Formula, Functional, Result
R-3m Al4C3(0001) on I4/mmm RbAgO(100), r2SCAN+rVV10, work of separation 0.57 J/m²; shortest distance across 1.84 Å; interface dipole 2.22 eV
rhombohedral CuAlO2 (01-12)/L-Mg2NF (001), r2SCAN+rVV10, work of separation 1.51 J/m²; shortest distance across 1.95 Å; interface dipole 1.09 eV
rock-salt KI (100)/tetragonal BaSrTi2O6 (110) [perovskite (100)], r2SCAN+rVV10, work of separation 0.38 J/m²; shortest distance across 2.78 Å; interface dipole 0.17 eV
P21/c Ba2TiO4(10-1) on Pm-3m LaAlO3(110), r2SCAN+rVV10, work of separation 1.74 J/m²; shortest distance across 1.81 Å; interface dipole -2.09 eV
cubic DyH2 (111)/L12 NbIr3 (111), r2SCAN+rVV10, work of separation 3.01 J/m²; shortest distance across 1.71 Å; contact potential -2.31 eV
Cmc21 Bi2GeO5(100) on Pcca BiGaO3(001), r2SCAN+rVV10, work of separation 1.51 J/m²; shortest distance across 1.90 Å; interface dipole -0.43 eV
tetragonal TiAlN2 (001) [rock salt (100)]/hexagonal Ti5Si3 (10-10), r2SCAN+rVV10, work of separation 3.60 J/m²; shortest distance across 2.16 Å; contact potential -2.00 eV
cubic CdTe (110)/hexagonal BN (0001), r2SCAN+rVV10, work of separation 0.20 J/m²; shortest distance across 3.52 Å; interface dipole 0.19 eV